First-principles data

* Si0.5Ge0.5(100)-(2×1), with one H on each dimer atom, then modified (added HF: 1.6 per nm²), recoil ejection of GeH2 from the surface, kick along the outward normal to the group GeH2 as a whole, which has 1 Ge-Ge and 1 Ge-Si bonds to the surface and whose Ge lies 1.34 Å below the highest atom, 1.22 nm² cell at 0 K: r²SCAN (remark: Bader's method divides the host's own bonds unreliably) q$_{Bader}$ of the kicked Ge (before the kick) 0.47 e, average Bader charge on the bonded Ge neighbours prior to recoil -0.12 e, average Bader charge on the bonded Si neighbours prior to recoil 0.09 e
* hydrogen-passivated silicon (001) surface with 2×1 periodicity, reaction AsH3(g) + H* → AsH2* + H2(g) (exchange with a surface group; the two bonds swap partners) at a surface Si atom, in-plane supercell area 2.36 nm²: rev-vdW-DF2//r2SCAN+rVV10 (remark: not checked against measurements) adsorption energy before reaction (negative if bound) -0.20 eV, reaction energy from separated reactants to separated products -0.44 eV, energy of the adsorbed products relative to the separated reactants, before desorption -0.47 eV, product desorption energy 0.03 eV
* corundum (alumina), substitutional In impurity at the Al site, direction-averaged value for charge-neutral defects: r2SCAN + T-matrix and Boltzmann transport (remark: this method missed its lab check) defect concentration n$_{d}$ that lowers κ$_{L}$ by 10% at 300 K 2.2e+19 per cm³, defect concentration n$_{d}$ that lowers κ$_{L}$ by 50% at 300 K 4.3e+20 per cm³
* Ag2 Sr3 (R$\bar{3}$, #148), r2SCAN-relaxed structure: HSE06 + Boltzmann transport with a constant relaxation time (remark: the same calculation in r2SCAN missed its lab check on Hall coefficients for a constant mean free path) ordinary Hall effect (OHE) coefficient in a weak a-axis magnetic field at 295 K (negative for electrons) -4.65 ×10⁻¹⁰ m³/C, 295 K low-field ordinary Hall coefficient (B along c, electrons negative, holes positive) -4.46 ×10⁻¹⁰ m³/C, ordinary Hall coefficient R$_{0}$ in the weak-field limit at 295 K, averaged over directions (negative for electron-like carriers) -4.59 ×10⁻¹⁰ m³/C
* SiH$_{4}$* → SiH$_{3}$* + H* on the Si-terminated NiSi$_{2}$(111) surface: r2SCAN+rVV10//rev-vdW-DF2 (remark: not checked against measurements) Δ$_{r}$E for separately adsorbed species -0.96 eV
* reaction Ir(acac)3* → Ir(acac)2* + acac* on Ir(111) precovered with 1.2 acac per nm², 1.61 nm² cell, acac: acetylacetonate: r2SCAN+rVV10//rev-vdW-DF2 (remark: the same calculation in rev-vdW-DF2 missed its lab check on clean surfaces' barriers; the barrier may be far too high, as the path may not begin at the reactant's lowest pose; DFT didn't follow the whole path) energy barrier for the surface reaction from the adsorbed initial state 1.37 eV
* (O$_{2}$)_i in a-InGaZnO$_{4}$, E$_{F}$ = E$_{C}$, O$_{2}$ gas reference, site bordering a void, molecular O$_{2}$ with S = 1 for q = 0, O–In bond length 2.62 Å, other O without metal bonds: HISS (remark: a learned potential made the glass; not checked against measurements, and a related check on crystals missed; without dispersion; one site in one model) formation energy at charge 0 0.67 eV, formation energy at charge -1 -0.41 eV
* MoCl4(g) + 2/3 Al(CH3)3(g) → Mo(s) + 2/3 AlCl3(g) + 2 CH3Cl(g): ωB97M(2) with measured sublimation enthalpies (remark: the same calculation in ωB97M-V missed its lab check) change in enthalpy on reaction, ΔH, at 298 K -1.79 eV
* splitting of Ru(PF$_{3}$)$_{4}$* into co-products Ru(PF$_{3}$)$_{3}$* and PF$_{3}$* on the (0001) face of ruthenium: harmonic transition-state theory on RPBE//rev-vdW-DF2 (remark: the saddle has no imaginary mode on a rigid slab) decadic logarithm of the forward rate coefficient in s⁻¹ at 200 °C 11.4, decadic logarithm of the forward rate coefficient in s⁻¹ at 300 °C 11.5, decadic logarithm of the forward rate coefficient in s⁻¹ at 400 °C 11.6, log10 of the reverse rate coefficient in s⁻¹ per surface site at 300 °C, for unit coverages of the reacting species -6.1
* α-cristobalite SiO2(101) with 4.9 single silanols per nm², reaction O-SiMe2(NMe2)* + NH2 → O-SiMe(NMe2)(CH2)* + NH3 (hydrogen abstraction by a radical; following O-H* + SiMe2(NMe2)2 → O-SiMe2(NMe2)* + HNMe2; the grafted Si is bonded to one O of the surface), 1.63 nm² cell: transition-state theory on HSE06-D3(BJ)//r2SCAN+rVV10 (remark: not checked against measurements; depends on whether the radical takes a hydrogen bond) log10 k (s⁻¹) for barrier crossing from the adsorbed state, 300 °C 9.0
* amorphous oxide with a metal composition of In:Ga:Zn = 10:1:1, In atom (bonded to 5 O; 3.30 Å from the defect) at interstitial H (charge +1; as a hydroxyl; nearest metals In at 2.6 Å, In at 2.7 Å, In at 2.7 Å, Ga at 2.9 Å and In at 3.0 Å): LAK on r2SCAN geometries (remark: such values missed their lab check, which had only other elements; a learned potential made the glass) ¹¹⁵In C_Q -99 MHz
* AlMe2Cl adsorbed on AlN(0001), with NH2 on three in four of the top Al atoms and NH3 on the rest, molecularly adsorbed at 1.00 per nm²: RPA+rSE@PBEsol//r2SCAN+rVV10 (remark: not checked against measurements; the slab has an unscreened polarization field; counts from the monomer, though the vapour can be largely dimers) adsorption energy E$_{ads}$ (negative = exothermic) -1.31 eV
* gas-phase dissociation HfCl3(OSiMe3) → HfCl3 + OSiMe3: B2GP-PLYP-D3(BJ)//ωB97X-D3(BJ) (remark: not checked against measurements) dissociation energy at 0 K 6.36 eV
* fluorinated wurtzite ZnO(10-10), with 11.9 F per nm², reaction ZnBr2* → Zn vacancy + ZnBr2(g) at a top Zn atom (originally bonded to 4 F and 1 O), 1.34 nm² cell: rev-vdW-DF2//r2SCAN+rVV10 (remark: not checked against measurements; a state may be metastable; the surface is metastable, as it has a lower form) desorption energy (E$_{des}$) of the etch product 1.92 eV
* clean W(110), reaction [C5H4N]* + Mo(PhEt)2 → [C5H4N]Mo(PhEt)* + PhEt (Mo(PhEt)2 = bis(ethylbenzene)molybdenum) at a full inhibitor layer of pyridine (bound by pyridine → C5H4N* + ½ H2; 4.7 per nm²), surface cell area 1.48 nm², p = 10 Pa: transition-state theory on rev-vdW-DF2//r2SCAN+rVV10 (remark: not checked against measurements; a structure isn't fully relaxed; from a constrained structure, not a true saddle; the final products' energy is unknown; with estimated vibrations) log10 of the site-normalised net rate (s⁻¹) at 150 °C, parallel reactions not considered -53.1, log10 of the site-normalised net rate (s⁻¹) at 250 °C, parallel reactions not considered -43.5, log10 of the site-normalised net rate (s⁻¹) at 350 °C, parallel reactions not considered -37.0
* Ge2 Ir1 Y1 (Immm, #71), relaxed using the r2SCAN functional, a the shortest axis and c the longest: r²SCAN ballistic conductance per unit area across the (111) plane 0.393 ×10¹⁵ S/m²
* ferroelectric orthorhombic hafnium oxide, pair made of a substitutional Si impurity at the Hf site and the H interstitial, charge -1, C1 symmetry, local vibrational mode: the 6th highest of 6, mainly a stretch of O-Si: r²SCAN (remark: its lab check passed, but had no case like this; may lie within the host's longitudinal optical band) ω$_{harm}$ 829 cm-1, harmonic frequency with the defect's ²⁸Si replaced by ³⁰Si 821 cm-1, harmonic LVM frequency with one ¹⁶O located 1.67 Å from the defect Si replaced by ¹⁸O 804 cm-1
* elementary step AlClI$_{3}$* → AlI$_{3}$* + Cl* at the Al/Co-terminated (110) surface of CoAl: optB88-vdW//rev-vdW-DF2 (remark: the same calculation in rev-vdW-DF2 missed its lab check; a lower path, on which other bonds change too, may exist; the saddle is mainly another motion than the bond's breaking) energy barrier for the surface reaction from the adsorbed initial state 0.58 eV
* gas-phase reaction InCl2(NiPr2) → InCl2(NHiPr) + propene: transition-state theory on r2SCAN-D4//PBE0-D3(BJ) (remark: not checked against measurements) log10 of the high-pressure-limit unimolecular rate constant k∞ in s⁻¹ at 200 °C -12.6, log10 of the high-pressure-limit unimolecular rate constant k∞ in s⁻¹ at 300 °C -8.0, log10 of the high-pressure-limit unimolecular rate constant k∞ in s⁻¹ at 400 °C -4.8
* La-doped wurtzite Al$_{0.67}$Sc$_{0.33}$N with La on 16.7% of cation sites, (0001) film, biaxial strain ε = 0%, one quasi-random cation arrangement in an Al$_{24}$Sc$_{16}$La$_{8}$N$_{48}$ cell: r2SCAN+rVV10 average QTAIM atomic charge of Al 2.48 e, average QTAIM atomic charge of Sc 1.87 e, average QTAIM atomic charge of La 1.81 e, average QTAIM atomic charge of N -2.16 e
* sinoite (disilicon dinitride oxide), pair made of a substitutional Al impurity at the Si site and an O vacancy defect, charge 0, spin 1/2, about C1 symmetry, nucleus: N with 3 Si at 1.71 to 1.74 Å, 1.71 Å from the atom with the most spin, the 2nd highest in isotropic coupling's size of 3 such: r2SCAN on HSE06 geometries (remark: this charge is never the stable one; in a test radical the isotropic part was over 25% off the all-electron value) isotropic ¹⁴N hfcc 20.4 MHz, dipolar hyperfine coupling T of ¹⁴N (A∥ = A$_{iso}$ + 2T) 4.14 MHz
* MoP (molybdenum phosphide) (P$\bar{6}$m2, #187), suspended 0.48 nm diameter [0001]-oriented nanowire, 4 atoms per unit cell, composition Mo$_{2}$P$_{2}$, T = 300 K, transport along the wire axis: RPBE on rescaled r2SCAN geometries (remark: not checked against measurements; partly reconstructed from the ideal cut; gapped, so only thermal carriers conduct and the value is very unsure) ballistic conductance G$_{b}$ 0.0023 G₀, ballistic conductance per unit cross-sectional area 0.0010 ×10¹⁵ S/m², area-normalized ballistic conductance relative to bulk 0.0013, conductivity relative to bulk at the same constant relaxation time 0.0004
* orthorhombic (Pca2_1) Hf$_{0.5}$Zr$_{0.5}$O$_{2}$(111) ferroelectric capacitor with N-terminated WN(0001) electrodes at zero bias, 6-cation-layer film, cation-ordered, WN electrodes (NiAs structure) strained to the film's lattice, monodomain, sharp interfaces, polarization referenced to the cubic fluorite phase: PBEsol with a finer k-mesh on r2SCAN+rVV10 geometries (remark: the same calculation in HSE06 missed its lab check; an electrode reconstructed) Φ$_{n}$ (P pointing away from the interface) 1.49 eV, electron injection barrier at the electrode to which the polarization points 2.00 eV, hole barrier height for polarization directed away from the interface 2.53 eV, Schottky barrier for holes Φ$_{Bp}$ (P toward the contact) 2.02 eV
* amorphous oxide with a metal composition of In:Ga:Zn = 3:1:2, In atom (bonded to 6 O; 3.38 Å from the defect) at interstitial H (charge -1; as a hydroxyl; nearest metals Zn at 2.3 Å, Zn at 2.5 Å, In at 2.8 Å, In at 2.8 Å and Zn at 2.9 Å): LAK on r2SCAN geometries (remark: such values missed their lab check, which had only other elements; a learned potential made the glass; it may ionize in a larger cell; metals trap two of the electrons, and in HSE06 such forms are almost never as stable as charge +1) ¹¹⁵In C_Q 231 MHz